{"compound": "H-covered In0.5Ga0.5P(001)-2×2", "system": "band of the rock of CH3 bonded to Zn (2 modes per cell) at the reacting site after the step Zn(CH3)2(g) + H* → ZnCH3* + CH4(g) (at a surface P atom; with one H on each dimer), 1.3 nm² cell", "method": "GGA-PBEsol", "remark": "the product may have lower forms", "intensity-weighted band center in the harmonic approximation [cm^-1]": 669}
{"compound": "CuAu-ordered Ga0.5Al0.5As", "space_group": "P-4m2", "system": "point defect Pd(Ga), chemically ordered alloy", "method": "HSE", "d_min(Pd–As), q = +1 [Å]": 2.45, "Pd off-site displacement, q = +1 [Å]": 0.02, "d_min(Pd–As), q = 0 [Å]": 2.44, "Pd off-site displacement, q = 0 [Å]": 0.07, "d_min(Pd–As), q = -1 [Å]": 2.46, "Pd off-site displacement, q = -1 [Å]": 0.07}
{"compound": "NbN(100) surface carrying 5.2 adsorbed hydrogen atoms per nm², with no adsorbates beforehand", "system": "removal of one surface atom as NH3(g), cell area 0.78 nm²", "method": "rev-vdW-DF2//r2SCAN+rVV10", "remark": "not checked against measurements; a rebuilt layer, which a real surface needn't reach; an upper bound", "lowest removal energy found among the sites, with any ligands supplied by the surface [eV]": 1.45}
{"compound": "8-formula-unit BaZrO3 perovskite supercell with 1 Sc substituted for Zr and 1 F for O", "system": "configuration: lowest-energy found, stress: none, space group: Pm, axes: pseudocubic (a ≤ b ≤ c)", "method": "GGA-PBEsol", "remark": "the same calculation in PBEsol on the r2SCAN+rVV10 structure missed its lab check; its symmetry isn't settled", "ε_∞,aa": 4.84, "ε^∞_bb": 4.75, "ε_∞ along c": 4.89}